reaction Al(CH3CH(CH2)CH3)3* + ZrCpCl3* → Al(CH3CH(CH2)CH3)3Cl* + ZrCpCl2* on Al-terminated D023-ZrAl3(110) by harmonic transition-state theory on rev-vdW-DF2 (remark: this method missed its lab check on barriers; only an estimate, as no saddle converged; a reactant or product has no intact minimum) => log10 of the site-normalized backward rate constant in s⁻¹ at unit coverages, 300 °C 5.4
dissociation of SiH₄* into SiH₃* and H* on the Si-terminated NbSi₂(101̄2) surface precovered with 13.7 Si atoms/nm², in-plane cell area 1.53 nm² by harmonic transition-state theory on RPBE//rev-vdW-DF2 (remark: the layer has a lower arrangement that the search missed) => log10 of the site-normalized backward rate constant in s⁻¹ at unit coverages, 300 °C -1.6, log10 of the fraction of gas-phase collisions with the surface that lead to reaction at 300 °C -10.5